Computed values

According to HSE06+D3, C6H6IN [P21/m, monoclinic] has a calculated minimum vertical band gap of 4.712 eV.
At the HSE06+D3(BJ) level, C5H7N11O6 [P-1, triclinic] (pressurized to 4 GPa) shows a calculated minimum vertical band gap of 2.998 eV.
According to HSE, In3Al4AsP6 [R3m, rhombohedral] has a calculated minimum vertical band gap of 1.671 eV.
At the CAM-B3LYP level, Sn3Se2Te [Cmc21, orthorhombic] (remark: doubtful) shows a calculated minimum vertical band gap of 2.979 eV.